First-principles data

| crystal | symmetry | case | functional | remark | principal ¹⁷O hyperfine value (smallest in size) [MHz] | principal ¹⁷O hyperfine value (middle in size) [MHz] | principal ¹⁷O hyperfine value (largest in size) [MHz] | core-polarization part of the isotropic ¹⁷O hyperfine coupling [MHz] |
|---|---|---|---|---|---|---|---|---|
| ferroelectric orthorhombic HfO2 | - | complex of a C-for-O substitution and a C-for-O substitution, charge -1, spin 1/2, on the O site with 4 Hf at a mean 2.18 Å and the O site with 4 Hf at a mean 2.18 Å, about C1 symmetry, nucleus: O with 4 Hf at 2.12 to 2.22 Å, 2.83 Å from the atom with the most spin | HSE | the electron may be partly the host's own | -4.73 | -4.85 | -9.63 | 1.02 |
| baddeleyite (ZrO2) | - | complex of an Al-for-Zr substitution and a N-for-O substitution, charge -1, spin 1/2, on the O site with 3 Zr at a mean 2.09 Å, about C1 symmetry, nucleus: O with 3 Zr at 2.04 to 2.17 Å, 2.98 Å from the atom with the most spin | HSE | this charge is never the stable one | -1.32 | -1.60 | -11.9 | 2.78 |
| B1 MgO | - | complex of a B-for-Mg substitution and a F-for-O substitution, charge +1, spin 1/2, about Cs symmetry, nucleus: O with 5 Mg at 1.97 to 2.06 Å, 2.77 Å from the atom with the most spin, mean of 2 alike | HSE | - | -36.7 | -36.8 | -51.6 | 3.23 |
| theta-Al2O3 | - | complex of a Ga-for-Al substitution and a Hf-for-Al substitution, charge 0, spin 1/2, on the Al site with 4 O at a mean 1.77 Å and the Al site with 6 O at a mean 1.93 Å, about C1 symmetry, nucleus: O with 1 Al at 1.79 Å, 1 Ga at 1.87 Å and 1 Hf at 2.02 Å, 2.02 Å from the atom with the most spin | HSE | this charge is never the stable one | -56.7 | -57.7 | -101 | 9.97 |
| beta-Ga2O3 | C2/m | S on O's site next to a vacancy of Ga, charge 0, spin 1/2, on the Ga site with 4 O at a mean 1.84 Å and the O site with 3 Ga at a mean 1.87 Å, about C1 symmetry, nucleus: O with 3 Ga at 1.83 to 1.99 Å, 3.14 Å from the atom with the most spin | HSE | a lower, rearranged state exists | -0.96 | -1.07 | -12.4 | 3.05 |
| HfZrO4 | Pc | complex of a Ga-for-Hf substitution and a H interstitial defect, polar orthorhombic phase, Hf and Zr in alternate (001) planes, charge -1, spin 1/2, about C1 symmetry, nucleus: O with 1 H at 1.02 Å, 2 Zr at 2.17 to 2.29 Å and 1 Hf at 2.19 Å, 2.91 Å from the atom with the most spin | HSE | this charge is never the stable one | -62.0 | -62.0 | -105 | 10.9 |
| Si2N2O | Cmc2_1 | Mn-for-Si substitution, charge -1, spin 2, about C1 symmetry, nucleus: O with 1 Si at 1.60 Å and 1 Mn at 1.81 Å, 1.81 Å from the atom with the most spin | HSE | - | 3.39 | -3.43 | -5.41 | 1.90 |
| alpha-quartz SiO2 | - | complex of a Zr-for-Si substitution and a K interstitial defect, charge 0, spin 1/2, about C1 symmetry, nucleus: O with 1 Si at 1.58 Å, 1 Zr at 2.03 Å and 1 K at 2.65 Å, 2.03 Å from the atom with the most spin | HSE | this charge is never the stable one | 0.31 | -0.88 | -9.96 | 1.66 |
| A-La2O3 | - | complex of an O self-interstitial and an O self-interstitial, charge -1, spin 1/2, about C1 symmetry, nucleus: O with 4 La at 2.34 to 2.41 Å and 2 O at 2.41 to 2.56 Å, 2.41 Å from the atom with the most spin | HSE | this charge is never the stable one | -3.50 | -3.62 | -69.8 | 19.1 |
| rutile SnO2 | P4_2/mnm | Ca-for-Sn substitution, charge +1, spin 3/2, about Cs symmetry, nucleus: O with 3 Sn at 2.04 to 2.12 Å, 2.8 Å from the atom with the most spin, mean of 2 alike | HSE | the ground state is unsure | 1.66 | -2.78 | -3.70 | 2.54 |
| InGaZnO4 | P2/m | complex of a N-for-O substitution and an In vacancy defect, Ga and Zn ordered in rows, charge -1, spin 1/2, on the In site with 6 O at a mean 2.19 Å and the O site with 1 Ga and 3 In at a mean 2.15 Å, about C1 symmetry, nucleus: O with 2 Ga at 1.88 to 1.95 Å and 2 Zn at 2.00 to 2.25 Å, 2.72 Å from the atom with the most spin | HSE | this charge is never the stable one | -10.9 | -11.1 | -24.8 | 3.38 |
| anatase TiO2 | I4_1/amd | Mn-for-Ti substitution, charge -2, spin 5/2, about D2d symmetry, nucleus: O with 2 Ti at 1.83 to 1.91 Å and 1 Mn at 2.05 Å, 2.05 Å from the atom with the most spin, mean of 4 alike | HSE | - | -8.10 | -8.21 | -10.3 | 0.06 |